* silicon, Sb_Si-V_Si complex, charge 0, spin 1/2, about Cs symmetry, nucleus: Si with 4 Si at 2.36 Å, 3.83 Å from the atom with the most spin: HSE06 (remark: the ground state is unsure) net spin on the atom (in its Voronoi cell) 0.038 electrons, net s spin on the atom (in its PAW sphere) 0.003 electrons, net p spin on the atom (in its PAW sphere) 0.014 electrons, net d spin on the atom (in its PAW sphere) 0.001 electrons
* monoclinic HfO2 (P21/c), W on Hf's site, charge -1, spin 3/2, about C1 symmetry, nucleus: Hf with 7 O at 2.02 to 2.26 Å, 3.35 Å from the atom with the most spin: PBEsol on HSE06 geometries net spin on the atom (in its Voronoi cell) 0.025 electrons
* α-quartz SiO2 (P3221), As on Si's site next to N on O's site, charge -1, spin 1/2, about C1 symmetry, nucleus: Si with 4 O at 1.60 to 1.63 Å, 3.08 Å from the atom with the most spin: PBEsol on HSE06 geometries (remark: this charge is never the stable one) net spin on the atom (in its Voronoi cell) 0.004 electrons
* 4H-silicon carbide (P6_3mc), V_C-V_Si complex, 4H polytype, charge -1, spin 1/2, on the quasi-cubic site of C and the quasi-cubic site of Si, about Cs symmetry, nucleus: Si with 4 C at 1.84 to 1.90 Å, 1.84 Å from the atom with the most spin: DD-PBE0 on HSE06 geometries net spin on the atom (in its Voronoi cell) 0.011 electrons
* gallium arsenide, V_As defect, charge 0, spin 1/2, about Cs symmetry, nucleus: As with 4 Ga at 2.44 to 2.48 Å, 2.48 Å from the atom with the most spin, mean of 2 alike: PBEsol on HSE06 geometries (remark: this charge is never the stable one) net spin on the atom (in its Voronoi cell) 0.056 electrons
* beta-Si3N4 (P63/m), Si on N's site next to a vacancy of N, charge -3, spin 1/2, on the N site with 3 Si at a mean 1.74 Å and the N site with 3 Si at a mean 1.74 Å, about C1 symmetry, nucleus: Si with 2 N at 1.79 to 1.83 Å and 2 Si at 2.18 to 2.34 Å, 2.34 Å from the atom with the most spin: DD-PBE0 on HSE06 geometries net spin on the atom (in its Voronoi cell) 0.183 electrons